DFT results

According to transition-state theory on rev-vdW-DF2//r2SCAN+rVV10, the reaction O-H* + Ta(NtBu)(NMe2)3 → O-Ta(NHtBu)(NMe2)3* (Ta(NtBu)(NMe2)3 = (tert-butylimido)tris(dimethylamido)tantalum) on amorphous SiO2 with 4.1 OH per nm² (1.45 nm² cell, gas at 10 Pa) (remark: this method missed its lab check on sticking probabilities; no saddle was found; one patch of a glass that a learned potential made; the reference surface relaxed to a lower form; the slab has a lower form) has a log10 of the forward rate per site in s⁻¹ at 250 °C, ignoring the reverse reaction of 4.1.

At the HSE06 on r2SCAN+rVV10 geometries level, SnS-type monolayer SnS (at +2% strain along the zigzag axis with the other axis held, in a form with no polar shift, on the polar form's lattice) (remark: not checked against measurements) shows a total energy with respect to the polar structure of 118.09 meV per 4-atom cell.

According to ωB97M-V//ωB97X-D3(BJ), the gas-phase ion-pair formation e⁻ + Ga(SiMe3)Cl2 → Ga(SiMe3)Cl⁺ (rearranged) + Cl⁻ + e⁻ (remark: not checked against measurements) has a minimum energy thermochemically required for the reaction at 0 K of 6.01 eV.

At the HSE06 on r2SCAN geometries level, an O atom (bonded to 1 In, 1 Ga and 2 Zn; 3.78 Å from the defect) at an O vacancy holding one H (charge +1; as H on metal; the missing O was bonded to 2 In, 1 Ga and 1 Zn; nearest metals Zn at 2.1 Å, Ga at 2.2 Å, In at 2.6 Å, In at 2.7 Å and Ga at 3.3 Å) in low-density amorphous InGaZnO4 (4.75 g/cm³) (remark: such values missed their lab check; a learned potential made the glass) shows a ¹⁷O NMR quadrupolar coupling parameter C_Q of -2.86 MHz.

At the CCSD(T)//ωB97X-D3(BJ) level, the gas-phase dissociative ionization e⁻ + WOF2 → WF2⁺ + O + 2 e⁻ (remark: not checked against measurements; a large triples correction) shows a minimum energy thermochemically required for the reaction at 0 K of 16.06 eV.

According to r2SCAN+rVV10, vacancy-compensated Hf-doped rocksalt GaN (Hf on 18.8% and vacancies on 6.25% of all cation sites) (cell and ions relaxed to zero stress, single Ga36Hf9N48 SQS cell) has a mean Bader charge on Ga atoms of 1.71 e, a mean Bader charge on Hf atoms of 2.44 e and a mean Bader charge on N atoms of -1.74 e.

At the ωB97M-V/SMD//B3LYP-D4 with 12 explicit outer waters level, [Ru(HO2)(H2O)5]3+ (solvent: water) (octahedral, triplet, ligand bound by 1 O, protonated at O; ligand, in any protonation state: peroxide) (remark: a ligand is largely a radical, so the oxidation state is only formal) shows a summed IAO partial charge of the outer waters of 1.05 e.

At the transition-state theory on r2SCAN+rVV10 level, the reaction O-H* + MoCl5 → O-MoCl4* + HCl at a full inhibitor layer of bis(dimethylamino)dimethylsilane (bound by SiMe2(NMe2)2 + H* → SiC4H12N* + C2H7N; 1.4 per nm²) on Cu2O(100) surface bearing 5.6 bridging OH groups per nm², representing the native oxide of copper (in-plane cell area 1.43 nm², pressure of the gas 10 Pa) (remark: not checked against measurements; an unconfirmed saddle; with estimated vibrations) shows an Arrhenius activation energy Ea with the adsorbed state as initial state, T = 400 °C of 0.83 eV, a log10 of the prefactor of the reaction from the adsorbed state in s⁻¹ at 400 °C of 13.2, a log10(k/s⁻¹) from the adsorbed state at 400 °C of 7.0, a decadic logarithm of the reverse reaction rate constant, k in s⁻¹, at 400 °C of 8.0 and a log10 of the reaction probability per impingement at T = 400 °C of 0.0.